r²SCAN+rVV10 gives a single nickel adatom supported on monolayer HfSe2 in the 1T phase (remark: this method missed its lab check on metal adatoms) an adsorption energy relative to the free atom (negative = bound) of -4.008 eV. r²SCAN+rVV10 predicts that Ni/Au(100) (single adatom) (remark: this method missed its lab check on metal adatoms) has an adsorption energy relative to the free atom (negative = bound) of -3.691 eV. r²SCAN+rVV10 predicts that a single Ta atom adsorbed on Al(111) at a biaxial strain of −3% (remark: this method missed its lab check on metal adatoms; the adatom is metastable, as it's lower once it enters or rearranges the surface) has an adsorption energy relative to the free atom (negative = bound) of -4.755 eV. r²SCAN+rVV10 predicts that a single Mo adatom on Cu(111) with Co in a quarter of its top layer (remark: this method missed its lab check on metal adatoms; functionals disagree on its spin; the added element's arrangement is assumed) has an adsorption energy relative to the free atom (negative = bound) of -2.861 eV.